First-principles data

[DFT-r2SCAN] Sr7CaRh2O12 [R32]: spin splitting between the valence band edges = 0.17 eV, energy of the other spin channel's band edge above the conduction band minimum = 2.29 eV